Compound	Symmetry	System	Method	Remark	Ionization energy [eV]
trigonal Ba2H3I	P-3m1, No. 164	(11-20) face, 8.9 Å thin film	DFT-r2SCAN	-	4.06
monoclinic TlCs2As	P21/m, No. 11	(010) face, 7.5 Å thin film	WC	-	2.35
triclinic AgBSe2	P-1, No. 2	two-dimensional structure, 2-layer-thick film	r²SCAN+rVV10	-	5.69
triclinic TiCsSeS2	P-1, No. 2	(100) face, 10.8 Å thin film	DFT-HSE06	-	5.49
monoclinic titanium(II) bromide (TiBr2)	C2/m, No. 12	two-dimensional structure, 4-layer-thick film	rev-vdW-DF2	-	4.49
tetragonal Be2SeTe	I-42d, No. 122	(110) face, 7.6 Å thin film	DFT-PBEsol	-	5.63
K2NiF4	I4/mmm	(001) surface, 19.4 Å film	sX-LDA	not the ground state	7.90
monoclinic Sb6S2Se2Te5	C2/m, No. 12	two-dimensional structure, 1L	HSE06+D3(BJ)	doubtful: this k-mesh is coarse for a metal	5.33
tetragonal IrCs2FCl5	I4mm, No. 107	(100) face, 14.2 Å thin film	DFT-HSE06	-	6.99
anticotunnite dilithium oxide	-	(010) face, 9.3 Å thin film	optB88-vdW	-	3.91
TaAsO5	P4/n	(100) surface, 13.3 Å film	DFT-HSE06	-	9.01
Mo3W2Se10	-	Te-on-Se substitution (Te_Se) (site 2 of 5) in a sheet, 1 of 20 replaced	DFT-HSE06	doubtful	5.53
orthorhombic SrSbO2Cl	Cmcm, No. 63	(100) face, 5.6 Å thin film	DFT-PBEsol	-	6.25
InAl2NP2	I-4m2	(100) surface, 9.4 Å film	DFT-HSE06	-	5.21
trigonal ZrTl2F6	P-3m1, No. 164	(10-10) face, 21.0 Å thin film	DFT-r2SCAN	-	7.40
orthorhombic diyttrium trisulfide (Y2S3)	Pnma, No. 62	(010) face, 5.7 Å thin film	DFT-PBEsol	-	5.65